Simulation summary

gaseous MnCp(CO)2(PH3)⁺, doublet, cation of: dicarbonyl(cyclopentadienyl)(phosphine)manganese by ωB97X-D3(BJ) -> charge on the Mn atom from Hirshfeld population analysis (HPA) 0.07 e, total Hirshfeld charge of the cyclopentadienyl group 0.33 e, Hirshfeld partial charge on each coordinated CO 0.11 e, Hirshfeld partial charge on the phosphine ligand 0.38 e, net Hirshfeld spin population at the Mn site 0.95, Hirshfeld spin population of the cyclopentadienyl (Cp) group 0.00
gaseous MnCp(CO)2(NH3)⁻, doublet, in loosely held pieces, anion of: amminedicarbonyl(cyclopentadienyl)manganese by ωB97X-D3(BJ) -> charge on the Mn atom from Hirshfeld population analysis (HPA) -0.03 e, net Hirshfeld spin population at the Mn site 1.28
gaseous Mn(CF3)(CO)5⁻, doublet, in loosely held pieces, anion of: pentacarbonyl(trifluoromethyl)manganese by ωB97X-D3(BJ) -> charge on the Mn atom from Hirshfeld population analysis (HPA) -0.11 e, net Hirshfeld spin population at the Mn site 0.62